Computed values

At the HSE06@PBE level, a sheet of CdZnCl4 (C2/m) (1 layer) shows a VBM depth below vacuum of 8.81 eV.
According to LDA, a 2D sheet of ordered Sn₀.₂₅Ge₀.₇₅S₀.₅Se₀.₅ (Pm, no. 6) (1L) has a calculated E_g^dir of 1.327 eV.
According to PBEsol+D3(BJ), a sheet of Ga4TeSe3 (remark: doubtful: it includes the strain energy of another functional's geometry) has an E_mix (reference: GaTe and GaSe sheets of the same type) of 13.67 meV per atom.
According to r2SCAN+D4, the (110) surface of zinc-blende CdTe (F-43m) (14.0 Å film) has a conduction band minimum below the vacuum level of 3.85 eV. In experiments on CdTe (cubic, F-43m), the electron affinity is 4.28 eV.
According to r2SCAN+rVV10, CrSiTe3 (R-3) (remark: doubtful: the result may have an error that comes from the set-up or the analysis) has a CBM effective mass of 0.37 mₑ.
At the PET-OMat-S (machine-learned potential) level, ordered Sc₀.₈In₀.₂N (I4/mmm, no. 139) (remark: without LO-TO splitting) shows a maximum zone-center phonon frequency (no LO-TO splitting) of 614 cm-1.
At the PBE level, a (001)-oriented surface of AuIn₂Sn₂ (C2/m, no. 12) (6.4 Å thick) shows a work function Φ of 4.10 eV.
At the PBEsol level, a neutral C interstitial in 6R-CaSi2 (R-3m) (24-atom cell) shows a D(E) averaged from about 0.4 eV below to about 0.4 eV above E_F of 0.207 states/eV per atom.
According to PET-OMAD-S (machine-learned potential), the (001) surface of tetragonal WSi2 (I4/mmm) (3.9 Å film) has a surface energy of 2.47 J m⁻².
At the PBE+D3(BJ) level, a V_{Al}⁰ center in Al (27-atom host supercell) (remark: doubtful) shows a D(E) averaged from about 0.4 eV below to about 0.4 eV above E_F of 0.369 states/eV per atom.
At the SevenNet-l3i5 (machine-learned potential) level, HfNiSi₂ (Pmn2₁, no. 31) (remark: without LO-TO splitting) shows a maximum zone-center phonon frequency (no LO-TO splitting) of 409 cm-1.
According to PBE, a V_{Ga}⁰ center in ordered Mg₀.₅Cd₀.₅Ga₂O₄ (F4̄3m, no. 216) (relative to the pure elements, supercell of 28 atoms) has an energy of formation of 8.57 eV.